one Bi atom on free-standing monolayer 1H-MoS2 with a vacancy of one Mo and three of its S neighbours (cut from the upper face) | RPBE on r2SCAN+rVV10 geometries (remark: not checked against measurements; leaving the opening costs more) | E_a for penetration of the sheet from above, from the landing site: 1.49 eV | bottom-to-top penetration barrier (E_b) from the as-landed adsorbed state: 1.45 eV
single Sc atom on free-standing ML 1H-NbS2 with one empty S column | rev-vdW-DF2 (remark: not checked against measurements; a trap on the path costs more to leave) | out-of-plane migration barrier through the layer from the landing site: 1.79 eV
one Pb atom on defect-free freestanding single-layer 1T-HfSe2 | r2SCAN+rVV10 (remark: not checked against measurements; may not be converged; assumes that the spin changes freely) | out-of-plane migration barrier through the layer from the landing site: 4.09 eV
single Rh atom on S-deficient freestanding monolayer 1T-TiS2, with a closest pair of S atoms removed from the top and bottom surfaces | r2SCAN+rVV10 (remark: not checked against measurements; the empty opening is metastable; a trap on the path costs more to leave; assumes that the spin changes freely) | out-of-plane migration barrier through the layer from the landing site: 0.47 eV
one V atom on defect-free freestanding single-layer 1T-PtS2 | rev-vdW-DF2 on r2SCAN+rVV10 geometries (remark: not checked against measurements) | out-of-plane migration barrier through the layer from the landing site: 1.70 eV
one Pd atom on defect-free freestanding single-layer 1T-SnS2 | rev-vdW-DF2 on r2SCAN+rVV10 geometries (remark: not checked against measurements) | out-of-plane migration barrier through the layer from the landing site: 2.03 eV
one chromium atom on a suspended hexagonal BN single layer containing a double vacancy | RPBE on r2SCAN+rVV10 geometries (remark: not checked against measurements; leaving the opening costs more) | out-of-plane migration barrier through the layer from the landing site: 0.19 eV
single Mn atom on freestanding 1T-PtS2 monolayer with one S vacancy in the top S layer | RPBE on r2SCAN+rVV10 geometries (remark: not checked against measurements; from below, a trap on the path costs more to leave) | E_a for penetration of the sheet from above, from the landing site: 1.89 eV | bottom-to-top penetration barrier (E_b) from the as-landed adsorbed state: 1.39 eV
single Bi atom on freestanding 1T-ZrS2 monolayer with one S vacancy in the top S layer | HSE06+rVV10 on r2SCAN+rVV10 geometries (remark: not checked against measurements; may not be converged) | E_a for penetration of the sheet from above, from the landing site: 3.77 eV | bottom-to-top penetration barrier (E_b) from the as-landed adsorbed state: 3.77 eV
single In atom on freestanding 1T-ZrS2 monolayer with one S vacancy in the top S layer | HSE06+rVV10 on r2SCAN+rVV10 geometries (remark: not checked against measurements; the saddle is unconfirmed) | E_a for penetration of the sheet from above, from the landing site: 3.31 eV | bottom-to-top penetration barrier (E_b) from the as-landed adsorbed state: 3.20 eV
one V atom on free-standing monolayer 1H-WS2 with one S vacancy in the upper face | HSE06+rVV10 on r2SCAN+rVV10 geometries (remark: not checked against measurements; from below, a trap on the path costs more to leave) | E_a for penetration of the sheet from above, from the landing site: 4.69 eV | bottom-to-top penetration barrier (E_b) from the as-landed adsorbed state: 3.03 eV
one Co atom on free-standing graphene with a single C vacancy under 6% biaxial tensile strain | RPBE on r2SCAN+rVV10 geometries (remark: not checked against measurements; leaving the opening costs more) | out-of-plane migration barrier through the layer from the landing site: 1.17 eV
lone silver atom on a free-standing one-layer 1H-MoS2 membrane with a top-side S vacancy dimer | rev-vdW-DF2 on r2SCAN+rVV10 geometries (remark: not checked against measurements) | E_a for penetration of the sheet from above, from the landing site: 5.19 eV | bottom-to-top penetration barrier (E_b) from the as-landed adsorbed state: 3.90 eV
Re adatom on freestanding N-doped divacancy graphene with 4 N atoms substituted at the vacancy edge | rev-vdW-DF2 on r2SCAN+rVV10 geometries (remark: not checked against measurements; leaving the opening costs more) | out-of-plane migration barrier through the layer from the landing site: 0.09 eV
single Pd atom on freestanding monolayer 1H-TaS2 with a V_Ta defect | r2SCAN+rVV10 on rev-vdW-DF2 geometries (remark: not checked against measurements; a trap on the path costs more to leave; leaving the opening costs more; noisy, as this method makes the sheet falsely magnetic) | out-of-plane migration barrier through the layer from the landing site: 0.18 eV
system of one Br atom and an unsupported 1H-WS2 monolayer with one vacant S site in its upper face | rev-vdW-DF2 on r2SCAN+rVV10 geometries (remark: r2SCAN+rVV10 missed the one such barrier measured; bonds of the sheet break open; the atom probably desorbs more easily than it passes; partly strain, at r2SCAN+rVV10's lattice constant) | barrier to pass through the sheet from where it lands (from above): 8.26 eV | barrier to pass through the sheet from where it lands (from below): 6.82 eV
single-atom In on a suspended graphene monolayer with a 21.8° misorientation tilt grain boundary built from pentagons and heptagons | rev-vdW-DF2 on r2SCAN+rVV10 geometries (remark: not checked against measurements) | out-of-plane migration barrier through the layer from the landing site: 8.93 eV
individual Al atom on a free-standing 1H-WS2 membrane with a defect cut from its upper face by removing one W and three S atoms bonded to it | rev-vdW-DF2 on r2SCAN+rVV10 geometries (remark: not checked against measurements; leaving the opening costs more) | E_a for penetration of the sheet from above, from the landing site: 1.40 eV | bottom-to-top penetration barrier (E_b) from the as-landed adsorbed state: 0.01 eV
lone palladium atom on a free-standing one-layer 1H-WSe2 membrane with a top-side Se vacancy dimer | rev-vdW-DF2 on r2SCAN+rVV10 geometries (remark: not checked against measurements) | E_a for penetration of the sheet from above, from the landing site: 4.35 eV | bottom-to-top penetration barrier (E_b) from the as-landed adsorbed state: 2.11 eV
single K atom on freestanding pristine monolayer 1H-MoTe2 | rev-vdW-DF2 on r2SCAN+rVV10 geometries (remark: not checked against measurements) | out-of-plane migration barrier through the layer from the landing site: 5.37 eV
Ni adatom on freestanding h-BN monolayer with one B vacancy and 3 O substituents on its rim | rev-vdW-DF2 on r2SCAN+rVV10 geometries (remark: not checked against measurements; an electronic state is unsure; assumes that the spin changes freely) | out-of-plane migration barrier through the layer from the landing site: 0.72 eV
one Zn atom on defect-free freestanding single-layer 1T-HfSe2 | RPBE on r2SCAN+rVV10 geometries (remark: not checked against measurements; may not be converged) | out-of-plane migration barrier through the layer from the landing site: 2.77 eV
one Li atom on free-standing monolayer 1H-WSe2 with two neighbouring Se vacancies in the upper face | RPBE on r2SCAN+rVV10 geometries (remark: not checked against measurements) | E_a for penetration of the sheet from above, from the landing site: 3.86 eV | bottom-to-top penetration barrier (E_b) from the as-landed adsorbed state: 3.41 eV
single K atom on S-deficient freestanding monolayer 1T-PtS2, with a closest pair of S atoms removed from the top and bottom surfaces | HSE06+rVV10 on r2SCAN+rVV10 geometries (remark: not checked against measurements; the empty opening is metastable) | out-of-plane migration barrier through the layer from the landing site: 3.58 eV
single Ir atom on freestanding 1T-SnS2 monolayer with one S vacancy in the top S layer | r2SCAN+rVV10 (remark: not checked against measurements; from below, a trap on the path costs more to leave) | E_a for penetration of the sheet from above, from the landing site: 1.74 eV | bottom-to-top penetration barrier (E_b) from the as-landed adsorbed state: 1.93 eV
single Cu atom on freestanding 1T-PtSe2 monolayer with one Se vacancy in the top Se layer | RPBE on r2SCAN+rVV10 geometries (remark: not checked against measurements; the highest hop lies on one face, not in the crossing) | E_a for penetration of the sheet from above, from the landing site: 1.31 eV | bottom-to-top penetration barrier (E_b) from the as-landed adsorbed state: 0.72 eV
single Zr atom on free-standing graphene with a six-atom vacancy (one ring removed) whose 6 edge atoms are each terminated by one H | rev-vdW-DF2 on r2SCAN+rVV10 geometries (remark: not checked against measurements) | out-of-plane migration barrier through the layer from the landing site: 0.81 eV
one Fe atom on an ideal, vacancy-free GaS ML membrane (freestanding) | r2SCAN+rVV10 (remark: not checked against measurements; a trap on the path costs more to leave) | out-of-plane migration barrier through the layer from the landing site: 0.01 eV
one Na atom on free-standing graphene with a divacancy whose 4 rim atoms are replaced by O | RPBE on r2SCAN+rVV10 geometries (remark: not checked against measurements) | out-of-plane migration barrier through the layer from the landing site: 1.10 eV
one Li atom on free-standing monolayer 1H-WS2 with two neighbouring empty S columns | HSE06+rVV10 on r2SCAN+rVV10 geometries (remark: not checked against measurements; the top is a crossing of two electronic states) | out-of-plane migration barrier through the layer from the landing site: 3.12 eV
one F atom on ML h-BN (freestanding, no defects) | r2SCAN+rVV10 (remark: r2SCAN+rVV10 missed the one such barrier measured; bonds of the sheet break open; the atom probably desorbs more easily than it passes) | sheet-crossing barrier E_b referenced to the landing site: 5.32 eV
Ru adatom on freestanding h-BN monolayer with a B vacancy, biaxially stretched by 6% | r2SCAN+rVV10 (remark: not checked against measurements; leaving the opening costs more) | out-of-plane migration barrier through the layer from the landing site: 0.63 eV